Simulation summary

| crystal | theory | remark | common logarithm of the unimolecular rate coefficient in the high-pressure limit (s⁻¹), 200 °C | common logarithm of the unimolecular rate coefficient in the high-pressure limit (s⁻¹), 300 °C | common logarithm of the unimolecular rate coefficient in the high-pressure limit (s⁻¹), 400 °C |
|---|---|---|---|---|---|
| gas-phase reaction AsH2(NEt2) → AsH + HNEt2 | transition-state theory on ωB97M(2)//PBE0-D3(BJ) | not checked against measurements; the products need a change of spin | -6.0 | -2.7 | -0.3 |
| gas-phase reaction ZrCl3(NHiPr) → ZrCl3(NH2) + propene | transition-state theory on ωB97M(2)//PBE0-D3(BJ) | not checked against measurements | -17.8 | -12.2 | -8.3 |
| gas-phase reaction AlH2Cl → AlH + HCl | transition-state theory on r²SCAN-D4//PBE0-D3(BJ) | not checked against measurements; the saddle lies below the separated products | -17.6 | -12.1 | -8.2 |
| gas-phase reaction GeCl3(NHiPr) → GeHCl3 + HN=CMe2 | transition-state theory on r²SCAN-D4//PBE0-D3(BJ) | not checked against measurements | -14.0 | -9.3 | -6.0 |